formula & space group & system & method & remark & result & observed \\
\hline
Hf3As2S3 & P-62m & Ge substituting for As, 1 in 6 & DFT-PBE & - & substitutional energy 1.07 eV & - \\
GeSb$_2$S$_4$ & R3m, no. 160 & Se replacing S (site 2 of 4), substitution level 1/16 & DFT (LDA) & - & substitutional energy 0.07 eV & - \\
Ta$_3$Ge$_2$Si$_4$ & C222, no. 21 & - & DFT-PBE & - & lattice parameter along the a axis 4.865 Å; cell parameter along the b axis 8.462 Å; lattice parameter c 6.664 Å; density ρ 9.691 g/cm^3; nearest-neighbor distance averaged over all atoms 2.586 Å; average nearest-neighbor distance around Ta (CN = 10) 2.747 Å & - \\
EuBaO$_2$ & P4/mmm, no. 123 & - & DFT-PBE & - & bulk elastic modulus 78 GPa & - \\
MnHgSSe & P3m1 & (11-20) surface, 8.3 Å film & DFT-PBEsol & - & nearest-neighbor distance averaged over all atoms 2.399 Å; slab thickness d between the centres of the outermost atoms 6.581 Å; shortest nearest-neighbor distance 2.295 Å & - \\
Ta & Im-3m, no. 229 & (111)-oriented surface, 13.3 Å thin film & DFT-r2SCAN & - & DOS near E$_F$ (about ±0.2 eV) 1.248 states/eV per atom & - \\
MnP-type NiSi & Pnma, no. 62 & (110)-oriented surface, 7.0 Å thin film & DFT-PBEsol & - & work function φ 4.67 eV & NiSi (Pnma): work function 4.82 eV \\
Ni5PtSi3 & Amm2 & - & DFT-PBEsol & - & density ρ 9.157 g/cm^3; nearest-neighbor distance averaged over all atoms 2.290 Å; lattice parameter along the a axis 3.016 Å; cell parameter along the b axis 10.82 Å; lattice parameter c 6.366 Å; average nearest-neighbor distance around Pt (CN = 4) 2.375 Å & - \\
Fe & Fm-3m, no. 225 & (111)-oriented surface, 3.9 Å thin film & DFT-PBE & doubtful & work function φ 5.06 eV & Fe (bcc, Im-3m): work function 4.81 eV (single crystal, (111) face, photoemission) \\
MoWNb & Fmm2, no. 42 & (010)-oriented surface, 9.0 Å thin film & DFT-PBEsol & - & work function φ 4.67 eV & - \\
Ruddlesden-Popper CdRb$_2$Cl$_4$ & - & neutral Cd vacancy, cell size N$_{atoms}$ = 35 & DFT-PBEsol & - & theoretical max. energy gap near E$_F$ 3.417 eV; theoretical ε(lowest unoccupied) − ε(highest occupied) 0.000 eV & - \\
GaIn$_3$P$_4$ & P-43m, no. 215 & - & MACE-MPA-0 (machine-learned potential) & - & bulk elastic modulus 70 GPa & - \\
GeSiO$_2$S$_2$ & C2, no. 5 & neutral antisite Si on the Ge sublattice (next to 4 O), cell size N$_{atoms}$ = 24 & DFT-PBEsol & - & theoretical max. energy gap near E$_F$ 2.306 eV; theoretical ε(lowest unoccupied) − ε(highest occupied) 2.306 eV & - \\
Ni$_3$PtSi$_4$ & Pm, no. 6 & neutral Ni vacancy (site 3 of 3), cell size N$_{atoms}$ = 32 & DFT-PBE & - & average outward displacement of the defect's nearest neighbors -0.033 Å; largest host-atom relaxation distance 0.129 Å & - \\
HfCaO$_2$F$_2$ & R3m, no. 160 & (11-20)-oriented surface, 3.7 Å thin film & HSE06@PBE & - & theoretical E$_g$ 5.72 eV & - \\
HfSiC2 & R3m & (11-20) surface, 9.9 Å film & rev-vdW-DF2 & doubtful: it includes the strain energy of another functional's geometry & surface energy per unit area 1.66 J/m^2 & - \\
TaWN2 & P-6m2 & (11-20) surface, 8.7 Å film & DFT (LDA) & - & theoretical E$_g$ 0.00 eV & - \\
Al$_3$Ga$_3$Pt$_4$La$_2$ & P6/mmm, no. 191 & - & PET-MAD-S 1.6 (machine-learned potential) & - & G$_{VRH}$ 51.31 GPa; Hill-averaged Young's modulus 132.7 GPa; C11 165.8 GPa; C12 69.00 GPa; C13 67.75 GPa; C33 232.9 GPa & - \\
ZrHfO$_4$ & P2$_1$/m, no. 11 & (001)-oriented surface, 7.1 Å thin film & HSE06@PBE & doubtful: the cells may differ in a second way, such as a distortion that only some of them made, so their differences needn't come from the stated change & ionisation energy 7.04 eV & - \\
MgSiN$_2$ & P3m1, no. 156 & (11-20)-oriented surface, 4.7 Å thin film & DFT-PBE & - & surface energy per unit area 1.20 J/m^2 & - \\
Ba4ZrTi3O12 & Im-3m & - & HSEsol & doubtful: it includes the strain energy of another functional's geometry & mixing energy relative to BaTiO$_3$ and BaZrO$_3$ in the Pm-3m structure 5.682 meV atom⁻¹ & - \\
B1 InN & - & neutral C in an interstitial position, 32-atom host supercell, In-rich regime & DFT-PBE & doubtful: it includes the strain energy of another functional's geometry & formation energy 4.66 eV & - \\
LiNbO3-type FeInO$_3$ & - & - & DFT-PBEsol & not the ground state & DOS near E$_F$ (about ±0.4 eV) 0.679 states/eV per atom; spin polarisation in the vicinity of the Fermi level -57.62 %; maximum local spin moment 2.711 μ_B & - \\
Nb & - & (111)-oriented surface, 4.8 Å thin film & DFT (LDA) & doubtful: it includes the strain energy of another functional's geometry & surface energy per unit area 2.71 J/m^2 & Nb (Im-3m): mean surface energy 2.1 J/m² (high temperature, printed temperature unit doubtful) \\